a single Au adatom at an A step (with a square microfacet) of Pt(111) by transition-state theory on r2SCAN+rVV10 with PBEsol's prefactor (remark: this method missed its lab check on barriers; the slab's magnetism may be an artefact) -> jump rate per path parallel to the step at its foot, 25 °C 7200 s⁻¹, jump rate per path parallel to the step at its foot, 100 °C 380000 s⁻¹, jump rate per path parallel to the step at its foot, 250 °C 3.6e+07 s⁻¹, jump rate per path parallel to the step at its foot, 400 °C 4.4e+08 s⁻¹
gaseous BCl2(NMe3), name: dichloro(trimethylamine)boron by binary-encounter-Bethe (BEB) theory on Hartree-Fock orbitals with an ωB97M-V threshold (remark: this method missed its lab check) -> maximum total electron ionization cross section σ_max 18.6 Å²
gaseous MoCl4(PMe3), name: tetrachloro(trimethylphosphine)molybdenum by binary-encounter-Bethe (BEB) theory on G0W0 levels//ωB97X-D3(BJ) (remark: not checked against measurements) -> total electron-impact ionization cross section at 70 eV 32.6 Å², total electron-impact ionization cross section at 100 eV 31.2 Å², total electron-impact ionization cross section at 200 eV 24.0 Å², total electron-impact ionization cross section at 500 eV 13.8 Å², total electron-impact ionization cross section at 1000 eV 8.27 Å²
gaseous AlMe(NEtMe), name: (ethylmethylamido)(methyl)aluminium by binary-encounter-Bethe (BEB) theory on G0W0 levels//ωB97X-D3(BJ) (remark: not checked against measurements) -> total electron-impact ionization cross section at 50 eV 17.8 Å², total electron-impact ionization cross section at 70 eV 18.4 Å², total electron-impact ionization cross section at 100 eV 17.6 Å², total electron-impact ionization cross section at 200 eV 13.6 Å², total electron-impact ionization cross section at 500 eV 7.80 Å², total electron-impact ionization cross section at 1000 eV 4.69 Å²
4H-silicon carbide, Be_C defect, 4H polytype, charge +3, spin 1/2, on the quasi-cubic site of C, about C1 symmetry, nucleus: Si with 4 C at 1.87 to 1.89 Å, 3.07 Å from the atom with the most spin by DD-PBE0 on HSE06 geometries -> integrated spin magnetization in the atom's Voronoi volume 0.007 electrons
gas-phase ligand exchange Ti(CH3)2Cp2 + AlCl3 → Ti(CH3)Cp2Cl + Al(CH3)Cl2 by PBE0-D3(BJ)//ωB97X-D3(BJ) (remark: not checked against measurements; the saddle lies below the separated products) -> enthalpy barrier at 298 K with respect to the free reactants on the singlet potential energy surface -68.8 kJ mol⁻¹
gas-phase protolysis WH2Cp2 + CH3CH(CH3)OH → WH(CH3CH(CH3)O)Cp2 + H2 by ωB97X-D3(BJ) -> entropy change from separated reactants to the transition state on the singlet potential energy surface at 298 K and 1 bar -170.1 J/(mol K), ZPE(TS) − ΣZPE(isolated reactants) for the singlet path -13.0 kJ mol⁻¹
CH3O on Rh(211) in the presence of preadsorbed acac (1.7 ligands/nm²), 1.78 nm² cell, acac: acetylacetonate by r2SCAN+rVV10//rev-vdW-DF2 (remark: the same calculation in rev-vdW-DF2 missed its lab check on clean surfaces; the slab's lower magnetic state isn't used) -> ΔE_form with CH4, H2O and H2 gases as the energy reference 0.38 eV
wurtzite aluminum nitride, Ga_Al-S_N complex, charge 0, spin 1/2, about Cs symmetry, nucleus: Al with 4 N at 1.89 to 1.92 Å, 2.64 Å from the atom with the most spin, mean of 2 alike by DD-PBE0 on HSE06 geometries -> integrated spin magnetization in the atom's Voronoi volume 0.078 electrons
Al(C2H5)(hfac) adsorbed on Al/Cu-terminated θ-CuAl2(101), hfac: hexafluoroacetylacetonate by rev-vdW-DF2 (remark: this method missed its lab check) -> formation energy relative to Al(s), CH4(g), H2O(g), HF(g) and H2(g) 7.51 eV
gas-phase SiH2(CH3)2···BH3 adduct formed prior to ligand exchange to SiH3CH3 and BH2CH3, singlet spin state by ωB97X-D3(BJ) -> Si–C distance (bond broken in the reaction) 1.86 angstrom, Mayer bond order (MBO) of the Si–C bond cleaved during the reaction 1.16, B–H distance (bond broken in the reaction) 1.22 angstrom, Mayer bond order (MBO) of the B–H bond cleaved during the reaction 0.71, d(Si–H) for the bond formed by the reaction 2.00 angstrom, Mayer bond order (MBO) of the Si–H bond created during the reaction 0.22
threefold As with two Ga and one As neighbour, carrying a dangling bond, near the interface of Al₂O₃ on As-terminated GaAs(001), 1.6 Å into the GaAs from interface 2, the lower As-terminated (001) face of GaAs against Al2O3, total charge 0, reaction: As-H → H in one of that atom's back bonds by r2SCAN + harmonic transition-state theory (remark: one path at one site in one model; the bonds that change differ from those named; the reactants have a lower arrangement; only H's modes are counted; no tunnelling; not checked against measurements) -> kH/kD for the forward reaction at 125 °C 2.2, kH/kD for the forward reaction at 400 °C 1.7
gas-phase dissociative ionization e⁻ + Hf(NMe2)4 → Hf(NMe2)3 + NMe2⁺ (rearranged) + 2 e⁻ by r2SCAN-D4//ωB97X-D3(BJ) (remark: not checked against measurements) -> 0 K thermochemical limit for the reaction 9.83 eV
CH3CH(CH2)O* dissociation to CH3CHCH2* + O* on the Ti5Si3(0001) surface exposing both Si and Ti by harmonic transition-state theory on rev-vdW-DF2 (remark: this method missed its lab check on barriers; the program warned about an electronic state; an adsorbed atom has sunk below the surface; no saddle, as the path falls straight to the products) -> log10 of the reverse rate constant in s⁻¹ at 300 °C, per site at unit coverages -10.2
monoclinic ZrO2 [P21/c], Ca on Zr's site, charge -1, spin 1/2, about C1 symmetry, nucleus: O with 2 Zr at 2.12 to 2.22 Å and 1 Ca at 2.28 Å, with the most spin by HSE06 (remark: this charge is never the stable one) -> p contribution to the site's PAW-sphere spin magnetisation 0.677 electrons
indium gallium oxide (amorphous, 1 In per 2 Ga), O atom (bonded to 3 Ga at 1.81 to 1.97 Å) (the higher in coupling of 2 such), quenched structure 4, no defects by LAK on r2SCAN geometries (remark: such values missed their lab check; a learned potential made the glass) -> ¹⁷O quadrupolar coupling constant C_Q 5.01 MHz